Calculated properties

crystal & symmetry & functional & remark & result \\
\hline
CaPtF6 & R-3 & HSE06 & - & computed least direct gap 4.99 eV \\
ScIr (B2) at iridium richness 0.2 & - & our DFT code (PBE, five facets) & - & share of {100} facets 30.6 %; mean work function 3.19 eV; mean surface stress 1.59 N/m \\
threefold oxygen vacancy next to the dopant in La-doped HfO2 at Δμ(O) = −3.9 eV & - & VASP (PBEsol, Makov-Payne) & Fermi level 2 eV below the conduction edge & formation energy 2.10 eV \\
MgPtBi & F-43m & r²SCAN & - & formation energy -0.60 eV/atom \\